Computed values

Task: estimate the PET-OMAD-S (machine-learned potential) result for P2Ru2Sr (I4/mmm, no. 139).
Answer: Hill-averaged shear modulus G_H 56.59 GPa, Young's modulus (Voigt–Reuss–Hill average) 139.7 GPa, second-order elastic constant C11 239.1 GPa, second-order elastic constant C12 89.20 GPa, second-order elastic constant C13 48.55 GPa and second-order elastic constant C33 78.16 GPa

Q: What does PET-OMAD-S (machine-learned potential) give for defect chalcopyrite zinc selenogallate?
A: The Hill-averaged shear modulus G_H is 26.92 GPa, the Young's modulus (Voigt–Reuss–Hill average) is 66.19 GPa, the second-order elastic constant C11 is 60.56 GPa, the second-order elastic constant C12 is 27.43 GPa, the second-order elastic constant C13 is 30.66 GPa and the second-order elastic constant C33 is 69.90 GPa.

Task: estimate the PBEsol result for otavite (cadmium(II) carbonate) (R-3c, no. 167).
Answer: Hill-averaged shear modulus G_H 35.05 GPa, Young's modulus (Voigt–Reuss–Hill average) 94.46 GPa, second-order elastic constant C11 189.6 GPa, second-order elastic constant C12 99.27 GPa, second-order elastic constant C13 78.94 GPa and second-order elastic constant C33 101.7 GPa

Task: estimate the PET-OMat-S (machine-learned potential) result for AgAl2Cu (P4/mmm, no. 123).
Answer: Hill-averaged shear modulus G_H 20.10 GPa, Young's modulus (Voigt–Reuss–Hill average) 56.23 GPa, second-order elastic constant C11 154.4 GPa, second-order elastic constant C12 58.44 GPa, second-order elastic constant C13 76.27 GPa and second-order elastic constant C33 107.2 GPa